Simulation summary

clean, 2×1-reconstructed (001) face of silicon, band of the Si-Cl stretch of Cl bonded to Si (one mode per cell) at the reacting site after the step SiH3Cl(g) → SiH2Cl* + H* (at neighbouring atoms of two dimers in one row (bare Si and bare Ge)), cell area 2.4 nm² by r2SCAN+rVV10 (remark: not checked against measurements; the product may have lower forms) → IR intensity per cell with the field normal to the surface 14 km/mol
magnesium oxide, Cr-for-Mg substitution (CrMg), charge 0, spin 2, about D4h symmetry, nucleus: Cr with 6 O at 2.07 to 2.20 Å, part of the defect and with the most spin by r2SCAN on HSE06 geometries → Voronoi spin population of the atom 3.638 electrons
single adatom of W on Cu(111) with one quarter of its top-layer sites taken by Pb by r2SCAN+rVV10 (remark: this method missed its lab check on metal adatoms; the adatom is metastable, as it's lower once it enters or rearranges the surface; functionals disagree on its spin; the added element's arrangement is assumed) → ΔE_ads from the free atom (negative = exothermic) -3.777 eV
the aqueous half-reaction [SbOF3(OH)2]²⁻ + 2 H⁺ + 2 e⁻ ⇌ [SbF3(OH)2]²⁻ + H2O by PBE0-D3(BJ)/SMD//B3LYP-D4 with no outer waters (remark: the same calculation in ωB97M-V/SMD missed its lab check; the method's mean absolute error on like measurements is 0.38 V) → E⁰ vs. standard hydrogen electrode 0.54 V
hydroxylated β-Ga2O3(010) surface (5.8 terminal OH nm⁻², 5.8 bridging OH nm⁻²), reaction OH* + tBuOH → OtBu* + H2O (surface group's replacement), 1.37 nm² surface cell by transition-state theory on rev-vdW-DF2//r2SCAN+rVV10 (remark: not checked against measurements; the barrier may be largely the molecule's release from another site) → log10 of the rate constant in s⁻¹ from the adsorbed state at 100 °C 2.7, log10 of the rate constant in s⁻¹ from the adsorbed state at 200 °C 4.8, log10 of the rate constant in s⁻¹ from the adsorbed state at 300 °C 6.1, log10 of the rate constant in s⁻¹ from the adsorbed state at 400 °C 7.1
amorphous In-Ga oxide (In:Ga = 1:5), O atom (bonded to 1 In and 2 Ga; 2.76 Å from the defect) at an O vacancy holding one H (charge +1; as H on metal; the missing O was bonded to 1 In and 2 Ga; nearest metals Ga at 1.6 Å, In at 2.3 Å, Ga at 2.7 Å, Ga at 2.9 Å and Ga at 3.2 Å) by r2SCAN (remark: not checked against measurements; a learned potential made the glass; includes a lasting rearrangement of the glass; without the cell's charged background, about 0.2 eV higher per unit of positive charge; with the core hole its sign may differ) → O 1s XPS binding energy shift (initial-state approximation) referenced to the mean of all O sites in the defect-free film -0.28 eV, initial-state oxygen 1s core-electron binding energy minus that of the same atom without the defect 0.00 eV
gallium zinc oxide (amorphous, 1 Ga per 5 Zn), O atom (bonded to 1 Ga and 3 Zn; 2.86 Å from the defect) at an O vacancy holding one H (charge +1; as H on metal; the missing O was bonded to 4 Zn; nearest metals Zn at 1.9 Å, Zn at 2.0 Å, Zn at 2.0 Å, Zn at 2.4 Å and Zn at 3.1 Å) by HSE06 on r2SCAN geometries (remark: such values missed their lab check; a learned potential made the glass) → ¹⁷O NMR quadrupolar coupling parameter C_Q 3.41 MHz
hydroxylated h-La2O3(0001) with 10.0 OH nm⁻², F atom (in F5W; bonded to W; F-W 1.87 Å) of the adsorbed product of the step O-H* + WF6 → O-WF5* + HF, adsorbed at a surface density of 0.83 × 10¹⁴ per cm² by HSE06 ΔSCF on r2SCAN+rVV10 geometries (remark: its lab check passed, but had no case like this; one of several forms of this termination; the surface is metastable, as it has a lower form; the product may have lower forms; a little less sure, as it converged slowly) → EB(F 1s) (adsorbate-free surface E_vac = 0, calibrated to one experimental line) 688.39 eV